Calculated properties

Crystal, Symmetry, System, Method, Remark, "Binding energy to the dislocation (positive if they attract, Fermi level at mid-gap, charge 0 at the core and +1 in the bulk) [eV]"
GaAs, #216, "Ga-site As at the As core of the perfect 60° dislocation with a full lattice Burgers vector, Burgers vector 1/2⟨110⟩, line along ⟨110⟩, glide plane (111), core structure: glide set, with a 5/7 ring and a single period, one defect per 16.0 Å of line", dielectric-dependent r²SCAN hybrid on r²SCAN geometries, the same calculation in r2SCAN missed its lab check in Si, 0.92